Calculations on CNH(ads) → CN(ads) + H(ads) on Ni-terminated δ-Ni2Si(100) (axes b < a < c) with optB88-vdW//rev-vdW-DF2 (remark: the same calculation in rev-vdW-DF2 missed its lab check) yield an activation barrier from the adsorbed reactant of 0.92 eV.

With RPBE//rev-vdW-DF2, we obtain for the reaction C2H6* → 2 CH3* on Si-terminated HfSi(210) (axes b < c < a) an activation barrier from the adsorbed reactant of 2.89 eV and an energy of the transition state relative to the gas-phase reactant of 2.95 eV.

Calculations on the reaction Ti(N(CH3)2)(Cp)* → Ti(Cp)* + N(CH3)2* on Si-terminated TiSi(210) (axes b < c < a) with rev-vdW-DF2 (remark: this method missed its lab check) yield an activation barrier from the adsorbed reactant of 1.13 eV.

With r2SCAN+rVV10//rev-vdW-DF2, we obtain for the reaction MoHCp(CO)* → MoCp(CO)* + H* on Mo(110) (remark: the same calculation in rev-vdW-DF2 missed its lab check) an activation barrier from the adsorbed reactant of 0.41 eV.

With RPBE//rev-vdW-DF2, we obtain for the bond-breaking step that turns adsorbed TiHCl into adsorbed TiH plus chlorine adatom on N/Ti-terminated TiN(100) an activation barrier from the adsorbed reactant of 1.55 eV.

With rev-vdW-DF2, we obtain for decomposition of adsorbed CHCHO to adsorbed HCO and adsorbed CH on the Ir(211) surface (remark: this method missed its lab check) an activation barrier from the adsorbed reactant of 0.98 eV.

With r2SCAN+rVV10//rev-vdW-DF2, we obtain for the elementary step SiIOCH3* + * → SiOCH3* + I* on NbSi2(10-12) with Si termination (remark: the same calculation in rev-vdW-DF2 missed its lab check; the surface itself rearranges) an activation barrier from the adsorbed reactant of 0.09 eV.

With optB88-vdW//rev-vdW-DF2, we obtain for the reaction AlCpCl2* → AlCl2* + (Cp)* on Al/Ni-terminated NiAl(110) (remark: the same calculation in rev-vdW-DF2 missed its lab check) an activation barrier from the adsorbed reactant of 0.44 eV and an energy of the transition state relative to the gas-phase reactant of -1.33 eV.

With r2SCAN+rVV10//rev-vdW-DF2, we obtain for the reaction dmap* → CH3N(CH3)CH2CH(CH2)O* + H* on Al-terminated θ-CuAl2(001) (dmap: 1-dimethylamino-2-propoxide) (remark: the same calculation in rev-vdW-DF2 missed its lab check) an activation barrier from the adsorbed reactant of 1.64 eV.

With r2SCAN+rVV10//rev-vdW-DF2, we obtain for the reaction SiIN(C(CH3)(NCH3))(CH3)* → SiN(C(CH3)(NCH3))(CH3)* + I* on Sc/Si-terminated ScSi(010) (axes c < a < b) (remark: the same calculation in rev-vdW-DF2 missed its lab check; the program warned about an electronic state; the barrier may be far too high, as the path may not begin at the reactant's lowest pose) an activation barrier from the adsorbed reactant of 1.43 eV.

With rev-vdW-DF2, we obtain for the reaction Ru(CH2CHCHCH)(PhEt)* → Ru(PhEt)* + CH2CHCHCH* on Ru(10-15) (PhEt: ethylbenzene) (remark: this method missed its lab check) an activation barrier from the adsorbed reactant of 0.42 eV.

Calculations on decomposition of adsorbed CH3NCH to adsorbed CH3N and adsorbed CH on the Co(0001) surface with optB88-vdW//rev-vdW-DF2 (remark: the same calculation in rev-vdW-DF2 missed its lab check; the barrier may be too low, as DFT didn't follow the whole path) yield an activation barrier from the adsorbed reactant of 0.93 eV.